Computed values

amorphous SiO2 surface bearing 4.1 OH groups per nm², reaction O-[C3H9Si]* + HfCp2Me2 → O-Hf(C5H5)2Me* + [C3H9Si]Me (HfCp2Me2 = bis(cyclopentadienyl)dimethylhafnium) at a full inhibitor layer of (dimethylamino)trimethylsilane (bound by SiMe3(NMe2) + H* → SiC3H9* + C2H7N; 2.8 per nm²), less one molecule per cell,, 1.45 nm² surface unit cell; r2SCAN+rVV10 (remark: not checked against measurements; an unconfirmed saddle; one patch of a glass that a learned potential made; the slab has a lower form); energy of the transition state with respect to the separated reactants: 1.29 eV; ΔE‡ (from the adsorbed state): 2.07 eV